First-principles data

* one Hf atom on free-standing pristine monolayer InSe: HSE06+rVV10 on r2SCAN+rVV10 geometries (remark: the same calculation in r2SCAN+rVV10 missed its lab check; the atom pulls one of the sheet's from its place; a lower state that displaces an atom of the sheet isn't counted) adsorption energy at the most stable site, relative to the isolated atom (positive = bound) 4.53 eV
* gaseous AlH(NHtBu), name: (tert-butylamido)hydridoaluminium: ωB97M-V without VV10//ωB97X-D3(BJ) (remark: not checked against measurements) mean static electronic polarizability volume α′ 14.6 Å3
* the Si adatom on Lu-terminated CrB-type LuSi(010), ideal cut, lowest-energy termination: r2SCAN + transition-state theory with r2SCAN vibrations (remark: this method missed its lab check on pure metals' adatoms; this ideal face wouldn't be stable in equilibrium) log10 of the defect diffusion coefficient along [001] in cm²/s at 300 °C -13.4
* Na_i in amorphous Si4O5N2, total charge +1, sample mean over the set of cells: HSE06 on r2SCAN geometries (remark: not checked against measurements; a learned potential made the glass) Em for migration 10 Å away from the lowest-energy site 0.90 eV
* x = 1.75 composition of a-SiOₓ modeled by Si40O70, one H2 molecule, most stable site in a single supercell, center 3.08 Å from the nearest unperturbed host atom, shortest guest–host distance d(H–O) = 2.72 Å, static: r2SCAN+rVV10 (remark: the glass is a bond-switching model) atoms-in-molecules (AIM) net molecular charge 0.00 e, intramolecular bond length 0.747 Å, maximum host-atom displacement 0.02 Å, ΔE_strain of the amorphous host 0.00 eV
* GaN(10-10) with NH2 on every surface Ga and H on every surface N, one per atom, reaction N-H* + HfCl4 → N-HfCl3* + HCl (first ligand exchange), cell cross-section 0.99 nm² parallel to the surface: transition-state theory on HSE06-D3(BJ)//r2SCAN+rVV10 (remark: r2SCAN+rVV10 missed its lab check on barriers; a higher saddle may lie on the way; the products lie above the transition state) log10 of the surface reaction rate constant in s⁻¹, starting from the adsorbed state, at 100 °C 1.2, log10 of the surface reaction rate constant in s⁻¹, starting from the adsorbed state, at 200 °C 3.5, log10 of the surface reaction rate constant in s⁻¹, starting from the adsorbed state, at 300 °C 5.1, log10 of the surface reaction rate constant in s⁻¹, starting from the adsorbed state, at 400 °C 6.1
* gas-phase dissociative electron attachment e⁻ + EtOH → CH3CHOH⁻ + H, parent molecule: ethanol: B2GP-PLYP-D3(BJ)//ωB97X-D3(BJ) (remark: not checked against measurements) thermochemical reaction threshold ΔE(0 K) 4.29 eV
* PdBr2 in C2/c: rev-vdW-DF2 (remark: not checked against measurements; counts from a falsely ferromagnetic state of an element; has imaginary modes) formation energy per atom (from solid Pd and Br₂ gas) -0.50 eV/atom
* quartz (SiO2) in #154, N(O)–H(i), C1-symmetric defect with net charge 0: HSE06 at r2SCAN's lattice d(H–N) at the defect 1.014 Å, H···O distance from the defect H atom to the nearest acceptor it points toward 2.384 Å
* gas-phase reaction SiCl3(OMe) → SiCl3 + OMe: r2SCAN-D4//PBE0-D3(BJ) (remark: not checked against measurements) BDE at 298 K 451.6 kJ/mol
* amorphous SiCN:H with a hydrogen content of 39 at.% (simulation cell Si36N22C28H54), one NH3 molecule, at the transition state in the bottleneck of one simulation cell, centered 1.9 Å from the nearest atom of the unperturbed glass, shortest contact N···H 2.02 Å: r2SCAN+rVV10 (remark: the glass is a bond-switching model) atoms-in-molecules (AIM) net molecular charge 0.00 e, largest bond distance within the molecule 1.022 Å, maximum host-atom displacement 0.51 Å, ΔE_strain of the amorphous host 0.23 eV
* benzaldehyde adsorbed on TiN(111), with a full layer of NH in the places of the next N, adsorbed as the whole molecule, 1.08 per square nanometre: vdW-DF2 (remark: not checked against measurements; an idealized termination) ΔE_ads (negative means binding) -0.61 eV
* the gas-phase dissociation Ru(Me-amd)(CO)2⁺ → Ru(CO)2 + Me-amd⁺ (rearranged), Me-amd: N,N'-dimethylacetamidinato: ωB97M-V//ωB97X-D3(BJ) (remark: not checked against measurements; a ground state's spin is unsure) E_diss at 0 K 5.16 eV
* Re(0001) with a terrace Br coverage of 3.8 nm⁻², etch step *ReBr + *Br → ReBr2(g) (the Re is an adatom, and takes Br from the terrace), simulation cell with a 1.05 nm² cross-section parallel to the surface: RPBE//r2SCAN+rVV10 (remark: not checked against measurements; the open-shell product is less sure) ΔE_rxn including desorption of the products 4.61 eV, desorption energy of the volatile product 4.30 eV, energy to desorb the gaseous product from its lowest-energy adsorbed form found 4.54 eV
* amorphous HfO2 surface at a coverage of 6.7 OH per nm², surface O atom (bonded to 3 Hf; 3.9 Å below the adsorbate-free surface's top heavy atom) beside intact adsorbed Si(OEt)4, areal coverage of 0.84 per square nanometer: r2SCAN ΔSCF on r2SCAN+rVV10 geometries (remark: its lab check passed, but had no case like this; one small patch, and a learned potential made the glass; a bond of the surface opens) O 1s XPS binding energy referred to the vacuum level of the surface before adsorption and calibrated to a single measured peak 534.11 eV, O 1s binding energy shift relative to the substrate peak -0.24 eV, initial-state contribution to the O 1s core-level shift relative to the substrate peak -0.33 eV, final-state component of the O 1s CLS (referenced to the substrate line) 0.09 eV
* F-doped silicon oxide (SiOF) with 7 at.% F (amorphous Si36F8O68 model), one Xe atom, bottleneck of one cell, ring atoms: 11 Si and 11 O, center to nearest atom of unperturbed glass: 1.55 Å, shortest contact: 2.80 Å for Xe–F: r2SCAN on r2SCAN+rVV10 geometries (remark: not checked against measurements; the glass is a bond-switching model) overall permeation barrier along the optimal minimum-energy path (MEP) through the glass, referenced to the isolated gas species 2.51 eV, overall diffusion barrier along the optimal minimum-energy path (MEP) through the glass, referenced to the lowest-energy site 2.44 eV